DFT results

Compound, Symmetry, Functional, Remark, Formation energy [eV per atom]
Zr3Ta3Si2Ge, P-62m, GGA-PBEsol, -, -0.6
TaNbMo2As8, "Pm, No. 6", HSE, -, -0.5
MoPt2Ge3, "Pmc2_1, No. 26", SOGGA, doubtful: it includes the strain energy of another functional's geometry, -0.5
BeZnTe2, "Cm, No. 8", r2SCAN+SOC, doubtful: it includes the strain energy of another functional's geometry, -0.5
Ag2CdSnS3Se, "Cm, No. 8", GGA-PBEsol, -, -0.3
PdTeI2, "P2_1/m, No. 11", TM, doubtful: it includes the strain energy of another functional's geometry, -0.4
YPd2Ge2, "I4/mmm, No. 139", optB88-vdW, doubtful: it includes the strain energy of another functional's geometry, -0.7
Pd6AuIn5, Immm, PET-MAD-S 1.6 (machine-learned potential), -, -0.5